First-principles data

gas-phase dissociation SbHMe⁻ → SbH + CH3⁻ by ωB97M-V//ωB97X-D3(BJ) (remark: not checked against measurements) => dissociation energy at 0 K 3.24 eV
the gas-phase reaction GeMe3(NEtMe) → GeHMe3 + MeN=CHMe by r²SCAN-D4//PBE0-D3(BJ) (remark: not checked against measurements) => 298 K reaction enthalpy 79.3 kJ/mol
tetragonal (P42/nmc) HfO2 with Si on 6.25% of the cation sites, clamped to the polar phase's (111) plane at -1% biaxial strain, in its own lowest orientation, one quasi-random Hf30Si2O64 cell by r²SCAN+rVV10 (remark: the tetragonal cell is distorted, and is tetragonal only on average) => effective coordination number of silicon 4.0, mean bond distance of Si to its bonded neighbours 1.669 Å, effective coordination number of hafnium 6.4, mean bond distance of Hf to its bonded neighbours 2.124 Å, effective coordination number of oxygen 3.0, mean bond distance of O to its bonded neighbours 2.067 Å
a shorted capacitor of tetragonal (P4mm) BaTiO3 (001) between Pt(001) electrodes, 17 cation planes thick, ending in BaO, at -1% biaxial strain, fcc Pt strained to fit the film, abrupt single-domain model, planes counted from the interface that the polarization points away from by r²SCAN+rVV10 (remark: not checked against measurements) => mean QTAIM charge of the cations in cation plane 1 1.51 e, mean QTAIM charge of the cations in cation plane 2 2.26 e, mean QTAIM charge of the cations in cation plane 3 1.56 e, mean QTAIM charge of the cations in cation plane 4 2.28 e, mean QTAIM charge of the cations in cation plane 5 1.56 e, mean QTAIM charge of the cations in cation plane 6 2.28 e
zincite (zinc(II) oxide), Be_Zn, zero net charge by HSE06 hybrid DFT => Be self-force constant along the softest principal axis 10.6 eV/Å², Be self-force constant in the principal direction of intermediate stiffness 10.6 eV/Å², on-site force constant of Be along the stiffest direction 11.1 eV/Å²
osmium (P63/mmc, #194), unsupported 0.65-nm-thick nanosheet with (0001) faces, made, conduction along [1-100] at 300 K, 3 atomic planes thick by r2SCAN meta-GGA (remark: not checked against measurements) => ballistic conductance per unit width 12.1 G₀/nm, ballistic conductance per unit area 1.44 ×10¹⁵ S/m², (G_bal/A)/(G_bal/A)_bulk 1.28, CRTA conductivity divided by the bulk value at identical τ 1.09
a-In-Ga-O (cation ratio In:Ga = 3:1), O atom (neighbours Ga at 1.85 Å (which has 4 O), In at 2.11 Å (6 O), In at 2.20 Å (6 O)), quenched sample no. 3, free of defects, convolved with a 1 eV broadening function, energies calibrated on the observed peak of ZnO by r²SCAN with half a core hole (remark: not checked against measurements; a learned potential made the glass) => σ_peak (O K-edge absorption, 1st of 2 peaks) 1.10 Mb, σ_abs at O K-edge peak 2 of 2 0.89 Mb
Ni(CH3CH(CH2)CH3)Cl adsorbed on Al/Ni-terminated NiAl(110) by rev-vdW-DF2 (remark: this method missed its lab check) => E_form using solid Ni and CH4, HCl and H2 gases as references 1.60 eV
gaseous CF2I, name: difluoroiodomethyl radical by ωB97X-D3(BJ) => central atom–ligand distance d(C–F) 1.322 Å, C–I interatomic distance 2.102 Å, ∠F–C–F 110 °, angle subtended at C by F and I 115 °
baddeleyite (zirconium oxide), Va_O-H_i pair, charge -2, spin 1/2, on the O site with 4 Zr at a mean 2.21 Å, about C1 symmetry, nucleus: Zr with 6 O at 2.08 to 2.27 Å, 3.44 Å from the atom with the most spin by HSE06 hybrid DFT => atomic spin population (Voronoi partitioning) 0.130 electrons, net s-electron spin within the atom's projector augmented-wave sphere 0.013 electrons, PAW-sphere p spin population of the atom 0.003 electrons, atomic d spin population ρ_d (PAW sphere) 0.071 electrons
Sc-doped wurtzite GaN with Sc on 8.33% of cation sites, (0001) epitaxial film, biaxial strain of -1%, alloy modelled by one Ga44Sc4N48 SQS, spatially uniform P reversal passing through hexagonal BN-like layers by DFT (PBEsol) (remark: the same calculation in r2SCAN+rVV10 missed its lab check; real films switch at far lower fields) => forward-switching intrinsic E_c, from the steepest gradient of the energy–polarization path 42.1 MV/cm, backward-switching intrinsic E_c, from the steepest gradient of the energy–polarization path 42.3 MV/cm
Ru(0001), with a quarter layer of O in hcp hollows (2×2), surface Ru atom (bonded to O and 9 Ru, and to Cl of the adsorbate; 1.1 Å below the adsorbate-free surface's top heavy atom; one of 2 alike) beside intact adsorbed TaCl5, coverage 0.99 per nm² by r²SCAN on r²SCAN+rVV10 geometries => Ru Bader charge (ground state) 0.33 e, QTAIM charge of Ru in the presence of the core hole, including the hole's charge 0.01 e
bare Rh(111) slab, O atom (in CHO2; bonded to C, and to Rh of the surface) of reacted HCOOH (split into CHO2 (on Rh) and H (on Rh)), coverage 1.01 × 10¹⁴ cm⁻² by RPBE ΔSCF on r²SCAN+rVV10 geometries (remark: other products may be lower) => O 1s core-level binding energy (CLBE, Fermi-level reference, aligned to one measured peak) 530.95 eV
hydroxylated monoclinic HfO2(001), with 7.6 bridging OH per nm², surface Hf atom (bonded to 6 O, and to Cl of the adsorbate; 1.1 Å below the adsorbate-free surface's top heavy atom) beside reacted SiMe3Cl (split into C3H9Si (on O) and Cl (on Hf)), coverage 0.95 per nm² by PBEsol ΔSCF on r²SCAN+rVV10 geometries (remark: its lab check passed, but had no case like this; other products may be lower; less sure for a transition metal in a compound) => binding energy offset of the hafnium 4f7/2 photoemission peak from the substrate's own peak -0.09 eV
a shorted capacitor of tetragonal (P4mm) BaTiO3 (001) between Al(001) electrodes, 16 cation planes thick, ending in TiO2 below and BaO above, fcc Al strained to fit the film, abrupt single-domain model, polarized toward the top interface, polarity named as it started by RPBE on r²SCAN+rVV10 geometries (remark: the same calculation in HSE06 missed its lab check; the film lost most of its polarization as it relaxed; an electrode reconstructed; carriers spilled into the film in r2SCAN+rVV10, so barriers and fields reflect a pinned band edge, not the interface; rough, as the potential in the film isn't linear) => n-type SBH (polarization away from the interface) -0.21 eV, E_C − E_F at the interface that the polarisation points towards -0.59 eV, hole barrier height for polarization directed away from the interface 2.04 eV, hole barrier height for polarization directed toward the interface 2.42 eV
otherwise H-passivated (110) surface of Si, band of the rock of SiH2 bonded to Cl and Si (mixed with the motion of the slab's own bonds; one mode per cell) at the reacting site before the step SiH2Cl* → SiH* + HCl(g) (at two bonded surface atoms (Si-SiH2Cl and Si-H)), cell area 1.3 nm² by r²SCAN+rVV10 => harmonic vibrational wavenumber ν̃ 497 cm^-1, harmonic frequency ω of the deuterated analog (D for H) 402 cm^-1